Crystal	System	Method	Remark	Result
clean W(110)	reaction SiH3(NiPr2) → SiH2(NiPr2)* + H* (SiH3(NiPr2) = (diisopropylamino)silane) at a full inhibitor layer of butanethiol (bound by BuSH → C4H9* + S* + ½ H2; 2.7 per nm²), less one molecule per cell,, 1.48 nm² surface unit cell, gas-phase pressure of 10 Pa	transition-state theory on optB88-vdW//r²SCAN+rVV10	not checked against measurements; assumes that the H is carried off; from a constrained structure, not a true saddle; with estimated vibrations	log10 of the net rate per site in s⁻¹ at 150 °C, ignoring competing reactions 4.3; log10 of the net rate per site in s⁻¹ at 250 °C, ignoring competing reactions 4.3; log10 of the net rate per site in s⁻¹ at 350 °C, ignoring competing reactions 4.3
clean Ru(0001)	reaction Hf(OtBu)4 → C16H35HfO4* + H* (by C-H scission; Hf(OtBu)4 = tetrakis(tert-butoxo)hafnium) at a full inhibitor layer of (dimethylamino)trimethylsilane (bound by SiMe3(NMe2) → SiC5H14N* + ½ H2; 1.9 per nm²), less one molecule per cell,, 1.57 nm² surface unit cell, gas-phase pressure of 10 Pa	transition-state theory on r²SCAN+rVV10	not checked against measurements; an unconfirmed saddle; assumes that the H is carried off; the inhibitors move aside, over an unknown barrier; with estimated vibrations	log10 of the net rate per site in s⁻¹ at 150 °C, ignoring competing reactions 3.7; log10 of the net rate per site in s⁻¹ at 250 °C, ignoring competing reactions 2.1; log10 of the net rate per site in s⁻¹ at 350 °C, ignoring competing reactions 0.9
a-Si₃N₄ with an areal density of 4.3 per nm² for NH₂ and 4.3 per nm² for NH	reaction [C6H5S]* + HfCl4 → Cl* + [C6H5S]HfCl3 at a full inhibitor layer of benzenethiol (bound by PhSH + NH2* → C6H5S* + NH3; 3.4 per nm²), less one molecule per cell,, 1.16 nm² surface unit cell, gas-phase pressure of 10 Pa	transition-state theory on rev-vdW-DF2//r²SCAN+rVV10	not checked against measurements; an unconfirmed saddle; its edge-sharing tetrahedra may be unusually reactive; one patch of a glass that a learned potential made; the slab has a lower form; with estimated vibrations	log10 of the net rate per site in s⁻¹ at 150 °C, ignoring competing reactions -9.6; log10 of the net rate per site in s⁻¹ at 250 °C, ignoring competing reactions -8.0; log10 of the net rate per site in s⁻¹ at 350 °C, ignoring competing reactions -7.0
clean Cu(111)	reaction [C6H3N3]H* + RuO4 → [C6H3N3]ORuO2(OH)* at a full inhibitor layer of benzotriazole (bound by benzotriazole → C6H4N3* + ½ H2; 4.7 per nm²), 1.48 nm² surface unit cell, gas-phase pressure of 10 Pa	transition-state theory on r²SCAN+rVV10	not checked against measurements; from a constrained structure, not a true saddle; the adsorbed precursor is ionized, so this holds only at about one per cell; with estimated vibrations	log10 of the net rate per site in s⁻¹ at 150 °C, ignoring competing reactions -0.3; log10 of the net rate per site in s⁻¹ at 250 °C, ignoring competing reactions -0.1; log10 of the net rate per site in s⁻¹ at 350 °C, ignoring competing reactions 0.1
amorphous SiO₂ with 4.1×10¹⁴ OH/cm²	reaction O-H* + HfI4 → O-HfI3* + HI at a full inhibitor layer of trimethoxy(propyl)silane (bound by Si(nPr)(OMe)3 + H* → SiC5H13O2* + CH4O; 2.8 per nm²), 1.45 nm² surface unit cell, gas-phase pressure of 10 Pa	transition-state theory on ωB97M-V//r²SCAN+rVV10	not checked against measurements; one patch of a glass that a learned potential made; the slab has a lower form; with estimated vibrations	log10 of the net rate per site in s⁻¹ at 150 °C, ignoring competing reactions -9.8; log10 of the net rate per site in s⁻¹ at 250 °C, ignoring competing reactions -8.0; log10 of the net rate per site in s⁻¹ at 350 °C, ignoring competing reactions -6.9
amorphous Al2O3 with 7.2 OH per nm²	reaction O-H* + MoO2Br2 → O-MoO2Br* + HBr at a full inhibitor layer of bis(dimethylamino)dimethylsilane (bound by SiMe2(NMe2)2 + H* → SiC4H12N* + C2H7N; 1.8 per nm²), less one molecule per cell,, 1.11 nm² cell, gas at 10 Pa	transition-state theory on HSE06-D3(BJ)//r²SCAN+rVV10	not checked against measurements; one patch of a glass that a learned potential made; the slab has a lower form; with estimated vibrations	log10 of the net rate per site in s⁻¹ at 250 °C, ignoring competing reactions 4.1; log10 of the net rate per site in s⁻¹ at 400 °C, ignoring competing reactions 4.1; log10 of the net rate per site in s⁻¹ at 550 °C, ignoring competing reactions 4.0
amorphous Ta2O5 with 4.7 OH per nm²	reaction [C2H5O]* + HfCl4 → Cl* + [C2H5O]HfCl3 at a full inhibitor layer of ethanol (bound by EtOH + OH* → C2H5O* + H2O; 4.7 per nm²), 1.27 nm² cell, gas at 10 Pa	transition-state theory on r²SCAN+rVV10	not checked against measurements; from a constrained structure, not a true saddle; in the adsorbed product the ligand only bridges to the surface; one patch of a glass that a learned potential made; the products lie above the transition state; the slab has a lower form; the top may be a constrained point on the way into the layer; with estimated vibrations	log10 of the net rate per site in s⁻¹ at 150 °C, ignoring competing reactions 1.9; log10 of the net rate per site in s⁻¹ at 250 °C, ignoring competing reactions 1.4; log10 of the net rate per site in s⁻¹ at 350 °C, ignoring competing reactions 1.1
clean TiN (100) facet	reaction RuO4 → RuO3* + O* at a full inhibitor layer of benzotriazole (bound by benzotriazole → C6H4N3* + ½ H2; 5.0 per nm²), less one molecule per cell,, 1.78 nm² surface unit cell, gas-phase pressure of 10 Pa	transition-state theory on r²SCAN+rVV10	not checked against measurements; from a constrained structure, not a true saddle; the adsorbed precursor is ionized, so this holds only at about one per cell; the rate leaves out the wait in a deeper state, so may be far too fast; the top may be a constrained point on the way into the layer; with estimated vibrations	log10 of the net rate per site in s⁻¹ at 150 °C, ignoring competing reactions -2.6; log10 of the net rate per site in s⁻¹ at 250 °C, ignoring competing reactions -2.0; log10 of the net rate per site in s⁻¹ at 350 °C, ignoring competing reactions -1.6